DFT results

Compound  Case  Functional  Remark  Result
CH₃OH adsorbed on Mo(110) with a precoverage of 7.1 CO nm⁻²  1.12 nm² surface supercell  RPBE//rev-vdW-DF2  the same calculation in rev-vdW-DF2 missed its lab check on clean surfaces  adsorption energy (negative if bound) -0.34 eV; change in adsorption energy from the clean surface (positive if weaker) -0.07 eV
amorphous In-Zn oxide (In:Zn = 1:5)  In atom (neighbours O at 2.03, 2.05, 2.05 and 2.10 Å; nearest metal Zn at 2.95 Å), defect-free, quenched sample 6  HSE06 ΔSCF on r²SCAN geometries  not checked against measurements; a learned potential made the glass  core-level In 3d binding-energy shift (relative to its element's mean in the defect-free film) 0.39 eV
otherwise H-covered AlN(0001) surface  reaction N2H4(g) + C2H5* → N2H3* + C2H6(g) (exchange with a surface group; the molecule's H atom bonds to the surface group's C atom, and the rest of the molecule stays on the surface) at a surface Al atom, H on three top atoms in four, a neighbouring Al bears H, 1.00 nm² cell  HSE06-D3(BJ)//r²SCAN+rVV10  its k-points omit Γ, so the gap may be too wide; the surface rearranged as it relaxed  calculated gap of the thin slab with its surface states (before the step) 4.79 eV; highest occupied level of the slab (before the step, relative to vacuum) -7.87 eV; lowest unoccupied level of the slab (before the step, relative to vacuum) -3.08 eV; calculated gap of the thin slab with its surface states (at the transition state) 4.21 eV; calculated gap of the thin slab with its surface states (after the step, with any gaseous product gone) 4.43 eV; highest occupied level of the slab (after the step, with any gaseous product gone, relative to vacuum) -7.13 eV
CH₃O on η2-CuAl(001), Al/Cu termination, axes chosen so that b < c < a  -  rev-vdW-DF2  this method missed its lab check  formation energy (against CH4(g), H2O(g) and H2(g)) -0.40 eV